We ran PBEsol on SrCaC2H4O6Cl2 (Cm) and found that its energy of mixing from CaCH2O3Cl and SrCH2O3Cl in the C2/m structure is 1.517 meV/atom.